Calculated properties

| crystal | space group | case | method | remark | result |
|---|---|---|---|---|---|
| Co2 Sc1 Si2 | I4/mmm | - | PBE | doubtful: it includes the strain energy of another functional's geometry | enthalpy of formation -0.73 eV per atom |
| AlNO4 | I-4 | (100) surface, 9.2 Å film | PBE0@PBE | - | calculated minimum direct band gap 5.664 eV |